When In_{Si} (site 2 of 4) in Si6CGe5 (Pmm2) (1 in 12) is calculated with HSEsol (remark: doubtful), the total magnetic moment per cell is 0.000 Bohr magnetons and the maximum site-projected spin moment is 0.000 Bohr magnetons. We ran PBE on Ge substituting for Al in YAlO3 (R32) (1 in 8) and found that its total magnetic moment per cell is 1 Bohr magnetons and its maximum site-projected spin moment is 0.488 Bohr magnetons. When V substituting for Hf (site 2 of 3) in Hf3ZrS7Se (P1) (1 in 6) is calculated with PBEsol (remark: doubtful), the total magnetic moment per cell is 1.004 Bohr magnetons and the maximum site-projected spin moment is 1.085 Bohr magnetons. We ran r2SCAN on As_{Te} in Pb2STe (R-3m) (14.3% As) (remark: doubtful) and found that its total magnetic moment per cell is 0.267 Bohr magnetons and its maximum site-projected spin moment is 0.019 Bohr magnetons. When O substituting for N (site 3 of 4) in Mg2GeSiN4 (Pc) (1 in 16) is calculated with PW91, the total magnetic moment per cell is 1 Bohr magnetons and the maximum site-projected spin moment is 0.375 Bohr magnetons. When S_{N} (next to 3 Al and 1 Sc) in ScAlN2 (P3m1) (1 in 18) is calculated with r2SCAN (remark: doubtful), the total magnetic moment per cell is 0.000 Bohr magnetons and the maximum site-projected spin moment is 0.000 Bohr magnetons. When neutral v_{Ba} in BaPt2S3 (P41212) (24-atom cell) is calculated with PBE (remark: doubtful), the total magnetic moment per cell is 0.281 Bohr magnetons and the maximum site-projected spin moment is 0.029 Bohr magnetons. When a neutral Al-on-P antisite in AlPO4 (I-4) (under -1% of biaxial strain in the (001) plane, 30-atom cell) is calculated with PBEsol, the total magnetic moment per cell is 2 Bohr magnetons and the maximum site-projected spin moment is 0.369 Bohr magnetons. We ran r2SCAN on a neutral K vacancy in KLaTi2O6 (P4/mmm) (40-atom cell) (remark: doubtful) and found that its total magnetic moment per cell is 0.333 Bohr magnetons and its maximum site-projected spin moment is 0.029 Bohr magnetons. We ran PBE on N substituting for O in La2YAlO6 (R-3) (16.7% N) and found that its total magnetic moment per cell is 1 Bohr magnetons and its maximum site-projected spin moment is 0.596 Bohr magnetons. When neutral H_{i} in HfZr2TiO8 (Cmm2) (24-atom cell) is calculated with PBE (remark: doubtful), the total magnetic moment per cell is 0.011 Bohr magnetons and the maximum site-projected spin moment is 0.005 Bohr magnetons. When I_{Te} (next to 3 Sb) in ScGe2SbTe5 (P3m1) (5% I) is calculated with rev-vdW-DF2 (remark: doubtful), the total magnetic moment per cell is 0.324 Bohr magnetons and the maximum site-projected spin moment is 0.025 Bohr magnetons. We ran RPBE on Cd_{Sc} in LuScSi2O7 (C2) (1 in 4) and found that its total magnetic moment per cell is 0.998 Bohr magnetons and its maximum site-projected spin moment is 0.120 Bohr magnetons. We ran r2SCAN on a neutral As-on-In antisite in InGaAs2 (P3m1) (36-atom cell) (remark: doubtful) and found that its total magnetic moment per cell is 0.250 Bohr magnetons and its maximum site-projected spin moment is 0.048 Bohr magnetons. When a neutral Li interstitial in rock-salt CaSe (Fm-3m) (32-atom cell) is calculated with PBEsol+D3(BJ) (remark: doubtful), the total magnetic moment per cell is 0.297 Bohr magnetons and the maximum site-projected spin moment is 0.006 Bohr magnetons. When neutral v_{As} (site 1 of 2) in Al4SbAs3 (P-42m) (under +1.5% of biaxial strain in the (001) plane, 64-atom cell) is calculated with HSE06 (remark: doubtful), the total magnetic moment per cell is 1 Bohr magnetons. When neutral Li_{i} in MnZnAl4Te8 (P1) (28-atom cell) is calculated with PBEsol, the total magnetic moment per cell is 9 Bohr magnetons and the maximum site-projected spin moment is 3.854 Bohr magnetons. When P substituting for O (site 4 of 4) in MgTa2O6 (Pmn21) (1 in 24) is calculated with PBE, the total magnetic moment per cell is 1 Bohr magnetons and the maximum site-projected spin moment is 0.232 Bohr magnetons. We ran LAK on I substituting for Se (site 2 of 3) in a sheet of W2Mo2S5Se3 (16.7% I) and found that its total magnetic moment per cell is 1 Bohr magnetons and its maximum site-projected spin moment is 0.803 Bohr magnetons. We ran r2SCAN+rVV10 on neutral v_{K} (4-fold site) in K3TaO8 (I-42m) (24-atom cell) and found that its total magnetic moment per cell is 1 Bohr magnetons and its maximum site-projected spin moment is 0.108 Bohr magnetons. We ran PBE+D3(BJ) on Bi_{Ge} in BeGeS3 (R3m) (1 in 7) (remark: doubtful: the moment doesn't fit the electron count, so bands are partly filled on this k-mesh) and found that its total magnetic moment per cell is 0.553 Bohr magnetons and its maximum site-projected spin moment is 0.043 Bohr magnetons. When N_{O} in tetragonal lanthanum oxychloride (P4/nmm) (1 in 8) is calculated with PBE, the total magnetic moment per cell is 0.998 Bohr magnetons and the maximum site-projected spin moment is 0.501 Bohr magnetons. We ran LDA on Se substituting for N in GaAl3N4 (P-43m) (1 in 16) (remark: doubtful) and found that its total magnetic moment per cell is 0.000 Bohr magnetons and its maximum site-projected spin moment is 0.000 Bohr magnetons. When neutral H_{i} in rutile nickel difluoride (24-atom cell) is calculated with r2SCAN (remark: doubtful), the total magnetic moment per cell is 0.444 Bohr magnetons and the maximum site-projected spin moment is 1.727 Bohr magnetons.